Computed values

[r2SCAN molecular dynamics] p(2×2)-reconstructed Si(100) slab (initially adsorbate-free, tilted dimers) with Br added at a surface density of 1.7 nm⁻², recoil ejection of SiBr from the surface, SiBr group with 3 Si–Si bonds to the solid and its Si at 2.08 Å below the outermost atom, launched as a whole with 16.93 eV along the outward normal, 1.18 nm² surface cell, T = 0 K, single trajectory: kinetic energy of the SiBr along the normal (at 77.82 fs) = 8.33 eV, kinetic energy of the SiBr along the normal (at 91.34 fs) = 8.03 eV, kinetic energy of the SiBr along the normal (at 104.44 fs) = 7.92 eV